a-InGaZnO4, O atom (neighbours Ga at 1.83 Å (which has 4 O), Zn at 1.89 Å (4 O), Zn at 2.05 Å (5 O)), undefected host, quenched structure no. 6, broadening width 1 eV, energies corrected to reproduce the experimental peak in ZnO by LAK with a full core hole on r²SCAN geometries (remark: such values missed their lab check; a learned potential made the glass) → leading-edge position of the O K-edge XAS at σ_abs = 0.25 Mb 532.08 eV, O K-edge XAS centroid (528–548 eV) 538.60 eV, energy position of peak 1 of 2 in the O K-edge X-ray absorption near-edge structure 535.0 eV, absorption peak position E_peak at the O K edge (peak 2 of 2) 537.4 eV